Formula	Space group	Case	Functional	Remark	Result
CoSi2 (cobalt disilicide)	Fm-3m	P atom occupying a Si lattice site (P_Si)	LAK + defect scattering theory	not checked against measurements	residual resistivity per atomic percent in the dilute limit 0.668 μΩ cm per at.%
*CH3CHC → *CH2CHC + *H over Mo(321)	-	-	RPBE//rev-vdW-DF2	not checked against measurements	ΔEr (each adsorbed species calculated separately) -0.91 eV
the aqueous cleavage of the Si-Si bond of Si(OH)-Si at a corner of a ten-atom cage cut from silicon and capped with H, as on a (111) face (a cluster model of silicon) by water	-	3 further explicit waters, in pure water, associative path	PBE0-D3(BJ)/SMD//B3LYP-D4	this method missed its lab check	relative Gibbs energy of the pre-reactive complex (25 °C, separated reactants as zero) 9.3 kJ mol⁻¹; free energy of intermediate 1 (adduct) at 25 °C with respect to the separated reactants 85.0 kJ mol⁻¹; second-intermediate free energy referenced to the free reactants (bond broken, entering group bonded to the centre, 25 °C) 101.2 kJ mol⁻¹; ΔG of the product complex vs. separated reactants (25 °C) -39.9 kJ mol⁻¹
HfZrO4	Cmmm	Br on O's site, on the 4g site with 1 Hf + 2 Zr neighbours at a mean 2.10 Å	DD-RSH-CAM	a lower state may be missing; a further charge may be stable; this method missed its lab check	highest stable charge state 1 e; q_min (lowest stable charge state) -1 e
the reaction CH2OH* → HCHO* + H* on Al/Ni-terminated NiAl(110)	-	-	RPBE//rev-vdW-DF2	-	ETS − EIS, with the adsorbed reactant as initial state 0.61 eV
Si–N bond-breaking reaction between HF2⁻ and a cluster mimicking silicon nitride (Si(NH2)F2-NHSiH3) under aqueous conditions	-	3 additional explicit water molecules, 1 M etchant, associative mechanism	PBE0-D3(BJ)/SMD//B3LYP-D4	this method missed its lab check; no saddle was found, so a constrained structure stands in for it	free energy of the third transition state (Si-N bond breaking) with respect to the isolated reactants at 25 °C 23.2 kJ mol⁻¹
a-Al2O3/a-InGaZn4O7 stack	-	Sn on Zn's site with added H (charge +3; 3.3 Å into the amorphous InGaZn4O7 from the interface; nearest its centre are O at 1.8 Å, Zn at 2.0 Å and O at 2.0 Å) in a stack	PBEsol on HSE06 geometries	atoms' shifts narrowly missed their lab check; one small model of the interface	initial-state O 1s binding energy shift due to the defect, for a single atom 2.8 Å from the defect centre 1.47 eV; initial-state O 1s binding energy shift due to the defect, for a single atom 2.9 Å from the defect centre 1.52 eV; initial-state O 1s binding energy shift due to the defect, for a single atom 3.2 Å from the defect centre 0.85 eV; initial-state O 1s binding energy shift due to the defect, for a single atom 3.4 Å from the defect centre 1.25 eV; initial-state Zn 2p binding energy shift due to the defect, for a single atom 3.8 Å from the defect centre 1.06 eV; initial-state Ga 2p binding energy shift due to the defect, for a single atom 3.9 Å from the defect centre 0.54 eV
amorphous Ga2O3	-	Ga atom (with a share of the trapped electrons; neighbours O at 1.95, 1.97 and 1.98 Å; nearest metal Ga at 2.46 Å; 2.45 Å from the defect) at an O vacancy holding one H (charge -1; as H on metal; the missing O was bonded to 3 Ga; nearest metals Ga at 1.7 Å, Ga at 1.8 Å, Ga at 2.5 Å, Ga at 3.0 Å and Ga at 3.7 Å)	HSE06 ΔSCF on r2SCAN geometries	not checked against measurements; a learned potential made the glass; metals trap two of the electrons, and in HSE06 such forms are almost never as stable as charge +1; without the cell's charged background, about 0.2 eV higher per unit of positive charge	gallium 2p core-level binding energy minus its mean value in the film without defects -0.07 eV